Computed values

CuAlGeS4 (space group I-4, tetragonal)
functional: r2SCAN meta-GGA
remark: signs depend on the cell's orientation
piezo coefficient d14: -1.6 pC/N
piezo coefficient d15: 2.0 pC/N
piezo coefficient d31: 1.6 pC/N
piezo coefficient d36: -4.6 pC/N

C4H12BKO12Sr (space group P1, triclinic)
functional: r²SCAN+rVV10 and r²SCAN
remark: signs depend on the cell's orientation
piezo coefficient d31: -0.9 pC/N
piezo coefficient d32: -2.8 pC/N
piezo coefficient d33: 1.6 pC/N
piezo coefficient d34: -10.4 pC/N
piezo coefficient d35: 5.1 pC/N
piezo coefficient d36: -7.1 pC/N

Cu3POSe3 (space group Cm, monoclinic)
functional: r2SCAN meta-GGA
remark: signs depend on the cell's orientation
piezo coefficient d11: -5.5 pC/N
piezo coefficient d12: 2.7 pC/N
piezo coefficient d13: -0.5 pC/N
piezo coefficient d15: 9.9 pC/N
piezo coefficient d24: 7.6 pC/N
piezo coefficient d26: 7.3 pC/N

Bi2O2(TeO3) (space group Aem2, orthorhombic)
functional: r²SCAN+rVV10 and r²SCAN
remark: signs depend on the cell's orientation
piezo coefficient d15: 25.5 pC/N
piezo coefficient d24: -0.8 pC/N
piezo coefficient d31: -0.7 pC/N
piezo coefficient d32: -3.8 pC/N
piezo coefficient d33: 5.2 pC/N

ScSnNbO6 (space group P42nm)
functional: r2SCAN meta-GGA
remark: signs depend on the cell's orientation
piezo coefficient d15: 4.3 pC/N
piezo coefficient d31: 1.7 pC/N
piezo coefficient d33: -0.8 pC/N

SrHgGeSe4 (space group Ama2, orthorhombic)
functional: r²SCAN+rVV10 and r²SCAN
remark: signs depend on the cell's orientation
piezo coefficient d15: -6.2 pC/N
piezo coefficient d24: -4.3 pC/N
piezo coefficient d31: -1.5 pC/N
piezo coefficient d32: -2.8 pC/N
piezo coefficient d33: 0.0 pC/N

SrCuPS4 (space group I-4, tetragonal)
functional: r²SCAN+rVV10 and r²SCAN
remark: signs depend on the cell's orientation
piezo coefficient d14: -4.8 pC/N
piezo coefficient d15: 1.0 pC/N
piezo coefficient d31: -20.7 pC/N
piezo coefficient d36: -86.2 pC/N

SrZnOTe (space group P63mc, hexagonal)
functional: r2SCAN meta-GGA
remark: signs depend on the cell's orientation
piezo coefficient d15: 15.4 pC/N
piezo coefficient d31: 1.5 pC/N
piezo coefficient d33: -0.2 pC/N

Co4SnS8 (space group F-43m)
functional: r2SCAN meta-GGA
remark: signs depend on the cell's orientation
piezo coefficient d14: 0.9 pC/N

Ba2Sc2O5 (space group Ima2)
functional: r2SCAN meta-GGA
remark: signs depend on the cell's orientation
piezo coefficient d15: -5.9 pC/N
piezo coefficient d24: -1.4 pC/N
piezo coefficient d31: -6.7 pC/N
piezo coefficient d32: 1.9 pC/N
piezo coefficient d33: 2.9 pC/N

intermetallic Zr2Pd2InBi (space group I-42d, tetragonal)
functional: r2SCAN meta-GGA
remark: signs depend on the cell's orientation
piezo coefficient d14: 0.3 pC/N
piezo coefficient d36: 0.7 pC/N

zinc aluminum oxide (ZnAl10O16) (space group R3m, rhombohedral)
functional: r2SCAN meta-GGA
remark: signs depend on the cell's orientation
piezo coefficient d15: 0.9 pC/N
piezo coefficient d22: 0.4 pC/N
piezo coefficient d31: 0.1 pC/N
piezo coefficient d33: -0.2 pC/N

Al11O15N (space group P1, triclinic)
functional: r2SCAN meta-GGA
remark: signs depend on the cell's orientation
piezo coefficient d21: 0.6 pC/N
piezo coefficient d22: 0.4 pC/N
piezo coefficient d23: -0.7 pC/N
piezo coefficient d24: -0.1 pC/N
piezo coefficient d25: 0.0 pC/N
piezo coefficient d26: 0.1 pC/N

C5H12CdCl3N (space group Cc, monoclinic)
functional: r²SCAN+rVV10 and r²SCAN
remark: signs depend on the cell's orientation
piezo coefficient d11: 1.8 pC/N
piezo coefficient d12: 0.7 pC/N
piezo coefficient d13: -1.5 pC/N
piezo coefficient d15: 2.5 pC/N
piezo coefficient d24: 2.7 pC/N
piezo coefficient d26: 1.7 pC/N

chalcopyrite LiInSe2 (space group I-42d)
functional: r²SCAN+rVV10 and r²SCAN
remark: signs depend on the cell's orientation
piezo coefficient d14: 6.7 pC/N
piezo coefficient d36: 9.2 pC/N

Cu6SnWS8 (space group F-43m)
functional: r2SCAN meta-GGA
remark: signs depend on the cell's orientation
piezo coefficient d14: 1.1 pC/N